Calculated properties

LDA predicts that a neutral Ag antisite on the As site in trigonal Ag2CaSrAs2 [P-3m1] (24-atom simulation cell, with respect to the elemental phases) (remark: doubtful: it includes the strain energy of another functional's geometry) has an energy of formation of 2.0 eV.
MACE-MPA-0+D3(BJ) (machine-learned potential) predicts that a neutral O vacancy (next to 4 Mg and 2 Zn) in Mg3ZnO4 [C2/c] (32-atom cell, from the pure elements) has an energy of formation of 6.3 eV.
PET-OMat-S+D3(BJ) (machine-learned potential) predicts that a neutral Hg vacancy in rhombohedral HgK2Cs2As2 [R-3m] (28-atom simulation cell, with respect to the elemental phases) has an energy of formation of 1.4 eV.
HSE06 predicts that a neutral Sb vacancy (site 3 of 3) in triclinic GaIn5Sb6 [P1] (36-atom simulation cell, with respect to the elemental phases) (remark: doubtful: it includes the strain energy of another functional's geometry) has an energy of formation of 3.0 eV.
HSE06 gives a neutral Zr vacancy in Hf2ZrC3 [C2/m] (24-atom cell, from the pure elements) (remark: doubtful: it includes the strain energy of another functional's geometry) an energy of formation of 10.9 eV.
r2SCAN predicts that a neutral Ti vacancy (site 1 of 2) in Ti5TaIr2 [P-4m2] (32-atom cell, from the pure elements) has an energy of formation of 2.8 eV.
PBEsol predicts that a neutral Lu vacancy in cubic LuLiRb2Cl6 [Fm-3m] (40-atom simulation cell, with respect to the elemental phases) has an energy of formation of 11.4 eV.
HSE06 predicts that a neutral S vacancy in Pb2CdSSe2 [I4mm] (30-atom cell, from the pure elements) (remark: doubtful: it includes the strain energy of another functional's geometry) has an energy of formation of 2.2 eV.
PBEsol gives a neutral Te antisite on the Se site in orthorhombic ordered CdSe0.4Te0.6 [Imm2] (30-atom simulation cell, with respect to the elemental phases) an energy of formation of 0.4 eV.
PBEsol gives a neutral Ir antisite on the Hf site in tetragonal InIr2Hf [I4/mmm] (32-atom simulation cell, with respect to the elemental phases) an energy of formation of 3.1 eV.
HSE06 gives a neutral Bi antisite on the Sb site in monoclinic Ge2BiSbSe5 [Cm] (36-atom simulation cell, with respect to the elemental phases) (remark: doubtful: it includes the strain energy of another functional's geometry) an energy of formation of -0.3 eV.
r2SCAN predicts that a neutral Mo antisite on the Nb site in tetragonal MoNbO4 [I-4m2] (30-atom simulation cell, with respect to the elemental phases) has an energy of formation of 2.5 eV.